Computed values

With r2SCAN+rVV10 and r2SCAN, we obtain for BaSnSeS (No. 186) a strongest infrared line of 283 cm-1, a strongest infrared line's intensity of 494 km/mol, a total infrared intensity of 1349 km/mol and a highest polar longitudinal frequency of 330 cm-1.

Calculations on BaNb$_8$O$_{14}$ (No. 55) (300 K) with r2SCAN yield a median free path (heat carriers) of 68 nm, a median speed (heat carriers) of 3.6 km/s and a median lifetime (heat carriers) of 18 ps.

With r2SCAN + spin-orbit coupling, we obtain for holes in Li3PrSb2 (P-3m1) (remark: The undoped crystal's own electrons and holes change the coefficient by 10 μV/K or more up to 10¹⁹ per cm³ at 300 K, up to 10²⁰ at 600 K and up to 10²⁰ at 900 K, and the second set's often at heavier doping and lower temperature too. Those values, of which some even have their sign reversed, hang on the overlap, and on giving electrons and holes the same relaxation time. r2SCAN can close a real gap. In the DFT code and without spin-orbit coupling, HSE06 gives these bands a gap of 0.07 eV) a highest power factor over relaxation time (300 K) of 3.1 ×10¹⁰ W/(m K² s), a highest power factor over relaxation time (600 K) of 12 ×10¹⁰ W/(m K² s) and a highest power factor over relaxation time (900 K) of 28 ×10¹⁰ W/(m K² s).

With r2SCAN, we obtain for Ag$_4$GeP$_{10}$ (No. 160) (remark: without LO-TO splitting) a top optical phonon of 495 cm⁻¹.

With r2SCAN, we obtain for ZnInCrSe$_4$ (No. 74) (300 K) a lattice thermal conductivity within one 100 nm grain (a) of 2.6 W/(m K), a lattice thermal conductivity within one 100 nm grain (b) of 2.3 W/(m K) and a lattice thermal conductivity within one 100 nm grain (c) of 2.2 W/(m K).

Calculations on electrons in BaSO$_4$ (No. 62) with r2SCAN + spin-orbit coupling yield a Seebeck coefficient at 600 K (doping 1e+18 per cm³) of -497 μV/K, a Seebeck coefficient at 600 K (doping 1e+19 per cm³) of -302 μV/K, a Seebeck coefficient at 600 K (doping 1e+20 per cm³) of -132 μV/K and a Seebeck coefficient at 600 K (doping 1e+21 per cm³) of -76 μV/K.

Calculations on electrons in CsAuCl$_4$ (No. 15) with HSE06 + spin-orbit coupling yield a Seebeck coefficient at 600 K (doping 1e+18 per cm³) of -736 μV/K, a Seebeck coefficient at 600 K (doping 1e+19 per cm³) of -537 μV/K, a Seebeck coefficient at 600 K (doping 1e+20 per cm³) of -338 μV/K and a Seebeck coefficient at 600 K (doping 1e+21 per cm³) of -136 μV/K.

Calculations on electrons in HgBeTe2 (I-42d) with HSE06 + spin-orbit coupling yield a highest power factor over relaxation time (300 K) of 16 ×10¹⁰ W/(m K² s), a highest power factor over relaxation time (600 K) of 46 ×10¹⁰ W/(m K² s) and a highest power factor over relaxation time (900 K) of 76 ×10¹⁰ W/(m K² s).